Computed values

Crystal  System  Functional  Remark  Result
Si(100)-(2×1) passivated with one F per dimer atom (two per dimer)  etch step (*O)2(*SiF)SiF + F(g) → (*O)(*SiF)SiF2 + *O• (F• breaking the Si-O back bond, from the Si side; O inserted in two of its back bonds), 1.18 nm² cell  r²SCAN+rVV10  this method missed its lab check on barriers; a barrierless path may exist; its electronic state is in doubt; other bonds change too; semilocal DFT tends to lower or remove radicals' barriers; the saddle covers only a later part of the step; the saddle covers only part of the step  reverse reaction barrier 1.40 eV
amorphous SiO2 with a surface F coverage of 4.1 nm⁻²  etch step (*O)SiF3 + HF(g) + NH3(g) → *OH + NH3(g) + SiF4(g) (HF breaking the last Si-O back bond, with NH3 as the proton's relay; once the site has reacted with 1 HF), at the Si that starts bonded to F at 1.56, F at 1.57, F at 1.57 and O at 1.61 Å, whose 1.61 Å bond breaks, 1.45 nm² cell  HSE06-D3(BJ)//r²SCAN+rVV10  r2SCAN+rVV10 missed its lab check on barriers; a barrierless path may exist; a higher saddle may lie on the way; one patch of a glass that a learned potential made; one site of one small amorphous model; the saddle covers only a later part of the step; the saddle covers only part of the step; the surface is metastable, as it has a lower form  reverse activation energy relative to the adsorbed products 0.18 eV